Calculated properties

Compound & Space group & Functional & Maximum polar-mode LO frequency ω_LO [1/cm] \\
\hline
CoWP₂O₈ & No. 11 & r²SCAN+U and HSE06 & 1285 \\